Q: What does r2SCAN on r2SCAN+rVV10 geometries give for a Si atom (bonded to 2 H and 2 N, and to Co of the surface) of intact adsorbed SiH2(NEt2)2 on bare CoSi2(111), ending in a Si-Co-Si trilayer (coverage 0.91 per nm²) (remark: partly dissociated, with a bond stretched by over 18%; at best metastable, as a reacted form is lower)?
A: The ground-state q_Bader(Si) is 2.07 e, the atoms-in-molecules (AIM) charge on Si with the core vacancy present and its charge counted is 1.27 e and the increase in the adsorbate's Bader electron population with the core hole (an overestimate of the charge transfer) is 0.91.